| Compound | System | Functional | Remark | Result |
|---|---|---|---|---|
| a-HfO<sub>2</sub> (6.7 OH/nm²) | tetrakis(tert-butoxo)hafnium adsorbed on a full inhibitor layer of (dimethylamino)trimethylsilane (bound by SiMe3(NMe2) + H* → SiC3H9* + C2H7N; 2.5 per nm²), A = 1.19 nm² per cell | HSE06-D3(BJ)//r2SCAN+rVV10 | not checked against measurements; crowded by its periodic images; one patch of a glass that a learned potential made | molecular adsorption energy (negative if bound) -1.09 eV |
| a-InGaZnO<sub>4</sub> with 6.9 OH/nm² | reaction O-H* + Si(OEt)4 → O-Si(OEt)3* + EtOH (first ligand exchange), A = 1.16 nm² per surface cell | rev-vdW-DF2//r2SCAN+rVV10 | not checked against measurements; one patch of a glass that a learned potential made | reaction energy (from the separated reactants to the separated products) -0.98 eV; reaction energy (from the separated reactants to the separated products, at the best site found) -1.03 eV; reaction energy (from the separated reactants to the adsorbed products, before desorption) -1.62 eV; desorption energy of the gaseous product 0.64 eV |
| single gas-phase pair of neutral Ar and Pb atoms | most stable electronic state found, E = 0 for the dissociated atoms | scalar-relativistic Hartree-Fock | not checked against measurements; lacks spin-orbit coupling, which matters here | interaction energy (1 Å apart) 186.0 eV; interaction energy (1.1 Å apart) 126.8 eV; interaction energy (1.2 Å apart) 87.86 eV; interaction energy (1.3 Å apart) 61.39 eV; interaction energy (1.4 Å apart) 43.05 eV; interaction energy (1.5 Å apart) 30.24 eV |
| one Ru adatom on a free-standing one-layer h-BN sheet with a single B vacancy whose 3 rim atoms are O in place of the host atoms | adatom at its adsorption site, supercell with 71 sheet atoms | r2SCAN+rVV10 | - | highest filled level relative to the vacuum (on the atom's side) -3.92 eV; lowest empty level relative to the vacuum (on the atom's side) -2.69 eV |